Computed values

When ordered Si₀.₅Sn₀.₂₅Ge₀.₂₅ in No. 157 is calculated with r²SCAN, the ω_max(Γ) of the simulation cell is 453.9 cm-1 and the mixing enthalpy with respect to P6̄m2 SiGe and P6̄m2 SiSn is 13.81 meV/atom. When Cs2TeSeO8 in I-4m2 is calculated with MACE-MPA-0 (machine-learned potential) (remark: doubtful: it relaxed to a cell whose proportions differ from the given one's by over 8%), the ω_max(Γ) of the simulation cell is 772.1 cm-1. When ordered In₀.₂₅Al₀.₂₅Ga₀.₅As₀.₇₅Sb₀.₂₅ in No. 8 is calculated with GGA-PBEsol, the ω_max(Γ) of the simulation cell is 343.8 cm-1 and the mixing enthalpy with respect to Cm InGa₃As₃Sb and Cm InAl₃As₃Sb is -1.819 meV/atom. We ran PET-OMat-S (machine-learned potential) on ordered Al₄.₅In₁.₅S₇ in No. 6 and found that its ω_max(Γ) of the simulation cell is 453.7 cm-1.